Simulation summary

compound, space group, functional, bulk modulus [GPa], observed
tetragonal Hf4Ni15Sn, P4/mmm, DFT-r2SCAN, 196, -
CaGe38TcTe8Se32, P1, DFT-r2SCAN, 19, -
cubic Ti16Ru15Cu, Fm-3m, DFT-r2SCAN, 223, -
tetragonal Nb5Pd5Te2, P-4m2, DFT-r2SCAN, 52, -
monoclinic RbTi5O8, Cm, DFT-r2SCAN, 105, -
rhombohedral LiMoIn26P26, R3m, r2SCAN+rVV10, 67, -
Ti2AlC, R-3m, DFT-r2SCAN, 144, "Ti2AlC (MAX phase, P63/mmc): bulk modulus = 144 GPa"
orthorhombic PtTi9O20, P21212, DFT-r2SCAN, 231, -
orthorhombic Zr6Al4N3, Cmcm, DFT-r2SCAN, 154, -
Cs2AgI3, Pnma, r2SCAN+rVV10, 13, -
orthorhombic NiHf(BO3)2, Pnn2, r2SCAN+U, 136, -
triclinic BiMn3(IO3)(SeO3)7, P1, DFT-r2SCAN, 27, -
orthorhombic Li2TaO3, Immm, DFT-r2SCAN, 157, -
tetragonal TiAl2, I41/amd, DFT-r2SCAN, 118, -
rhombohedral SrTi4(AsO4)6, R-3, DFT-r2SCAN, 60, -
trigonal HfTa2C3, P-3m1, DFT-r2SCAN, 308, -